Simulation summary

In the lab, InS (β, orthorhombic, Pnnm) shows a band gap of 2.07 eV (indirect). We ran r2SCAN+rVV10 on indium monosulfide (C2/m) and found that its calculated bandgap is 1.18 eV. We ran HSE on HMo2 (C2/m) and found that its atomic volume is 11.0 Å3/atom.